Calculated properties

At the r2SCAN, of the electrons alone, at long wavelengths level, Sc₂(CN₂)₃ (R3̄c) shows a birefringence of 0.712 and a refractive index of 2.079.
At the r2SCAN, of the electrons alone, at long wavelengths level, the potassium lutetium molybdenum oxide KLuMo₂O₈ (Pbcn) shows a birefringence of 0.123 and a refractive index of 1.831.
According to r2SCANh, of the electrons alone, at long wavelengths, Li2Hf(CN2)3 (R-3c) has a birefringence of 0.681 and a refractive index of 2.002.
At the r2SCANh, of the electrons alone, at long wavelengths level, the lanthanum titanium tantalum oxide LaTiTaO₆ (P312) shows a birefringence of 0.192 and a refractive index of 2.074.
According to HSE06, on the structure from r2SCAN, of the electrons alone, at long wavelengths, the barium ruthenium oxide BaRu₂O₆ (P3̄1m) has a birefringence of 0.906 and a refractive index of 2.491.
According to r2SCAN+U, of the electrons alone, at long wavelengths, the copper magnesium titanium oxide Cu₂MgTiO₄ (C2/m) has a birefringence of 0.178 and a refractive index of 2.395.
At the r2SCAN, of the electrons alone, at long wavelengths level, Hf3ZrO8 (P-1) shows a birefringence of 0.056 and a refractive index of 2.196.
At the r2SCAN, of the electrons alone, at long wavelengths level, the gallium iridium niobium oxide Ga₂IrNb₃O₁₂ (P2₁/c) shows a birefringence of 0.249 and a refractive index of 2.634.
According to HSEsol, of the electrons alone, at long wavelengths, Re3Si4Te3 (Im-3m) has a birefringence of 0.000 and a refractive index of 4.340.
According to B3LYP, of the electrons alone, at long wavelengths, NaAl(CN2)2 (Pnnm) has a birefringence of 0.463 and a refractive index of 1.784.
At the r2SCAN, of the electrons alone, at long wavelengths level, Ba₃Be₄Si₄B₄O₂₁ (Pmn2₁) shows a birefringence of 0.011 and a refractive index of 1.731.
According to r2SCAN, of the electrons alone, at long wavelengths, the potassium gallium telluride KGaTe₂ (C2/c) has a birefringence of 0.254 and a refractive index of 2.393.
According to r2SCANh, of the electrons alone, at long wavelengths, the indium aluminum arsenide In₂Al₃As₅ (I4̄m2) has a birefringence of 0.009 and a refractive index of 2.994.
At the HSE06, of the electrons alone, at long wavelengths level, Ti₃O₄(TeO₃)₂ (P1̄) shows a birefringence of 0.224 and a refractive index of 2.277.
According to HSE06, of the electrons alone, at long wavelengths, Mg₃Be₂O₂N₂ (R3̄m) has a birefringence of 0.010 and a refractive index of 1.900.
At the r2SCANh, of the electrons alone, at long wavelengths level, the indium oxide InO (I4/mmm) shows a birefringence of 0.363 and a refractive index of 2.198.
At the HSE06, on the structure from r2SCAN+U, of the electrons alone, at long wavelengths level, CrVO4 (C2/m) shows a birefringence of 0.183 and a refractive index of 2.366.
At the HSE06, on the structure from r2SCAN+U, of the electrons alone, at long wavelengths level, the copper beryllium oxide CuBe₄O₅ (P4̄m2) shows a birefringence of 0.003 and a refractive index of 1.857.
At the r2SCAN, of the electrons alone, at long wavelengths level, MgBeGeSiN₄ (Pc) shows a birefringence of 0.020 and a refractive index of 2.123.
According to r2SCAN, of the electrons alone, at long wavelengths, CdIn3AsSe4 (C2221) has a birefringence of 0.083 and a refractive index of 2.764.
According to r2SCAN, of the electrons alone, at long wavelengths, HfTiO4 (P2/c) has a birefringence of 0.131 and a refractive index of 2.324. Experiment gives HfTiO4 (orthorhombic, Pbcn) a refractive index of 2.2 (film, at 550 nm, annealed, XPS Hf:Ti 0.38:0.62).
According to r2SCAN, of the electrons alone, at long wavelengths, the strontium lanthanum phosphide Sr₃LaP₃ (R3c) has a birefringence of 0.063 and a refractive index of 2.929.
According to r2SCAN, of the electrons alone, at long wavelengths, the gallium vanadium oxide GaVO₄ (P2₁/c) has a birefringence of 0.020 and a refractive index of 1.808.
According to r2SCANh, of the electrons alone, at long wavelengths, MgTiO₂F₂ (Pc) has a birefringence of 0.278 and a refractive index of 1.853.
At the r2SCAN, of the electrons alone, at long wavelengths level, AgBS₂ (I4̄2d) shows a birefringence of 0.121 and a refractive index of 2.653.
At the r2SCAN+U, of the electrons alone, at long wavelengths level, tetragonal WO₃ (P4/ncc) shows a birefringence of 0.409 and a refractive index of 2.366. Experiment gives WO3 (P21/c) a size of the birefringence of 0.42 (single crystal, 298 K, maximum birefringence, modified Chaulnes method) and a refractive index of 2.5 (single crystal, 298 K, mean of principal indices, modified Chaulnes method).
At the r2SCAN, of the electrons alone, at long wavelengths level, LiCaCuGeS4 (Pc) shows a birefringence of 0.045 and a refractive index of 2.316.
According to r2SCAN, of the electrons alone, at long wavelengths, the zinc zirconium titanium nitride Zn₁₆Zr₁₅TiN₃₂ (P1) has a birefringence of 0.114 and a refractive index of 2.626.
At the r2SCAN, of the electrons alone, at long wavelengths level, KMgAsO4 (P63) shows a birefringence of 0.014 and a refractive index of 1.556.
According to r2SCAN, of the electrons alone, at long wavelengths, the titanium tin fluoride TiSnF₆ (Cc) has a birefringence of 0.079 and a refractive index of 1.704.
At the r2SCANh, of the electrons alone, at long wavelengths level, the barium tantalum oxide BaTa₆O₁₆ (Amm2) shows a birefringence of 0.248 and a refractive index of 2.178.
At the HSE06, of the electrons alone, at long wavelengths level, the bismuth titanium oxide Bi₂Ti₂O₇ (Fd3̄m) shows a birefringence of 0.000 and a refractive index of 2.575.